Simulation summary

compound, symmetry, case, theory, remark, result
monoclinic SnTiNb2S8, C2, -, HSE06+D3(BJ), -, V/N 19.3 Å³/atom
PtPd2Ag3, P-3m1, "neutral Ag-on-Pt antisite, 36-atom cell", r2SCAN, -, mean density of states in a window of roughly ±0.4 eV centred on E_F 0.552 states/eV per atom
monoclinic PdNb2Se6, C2/m, "neutral interstitial Nb (Nb_i), 27-atom simulation cell, with respect to the elemental phases", HSE06, doubtful: it includes the strain energy of another functional's geometry, formation energy 0.59 eV
tetragonal TiVAl2(110) surface, P4/mmm, 9.6 Å thick film, PBEsol, -, work function 4.20 eV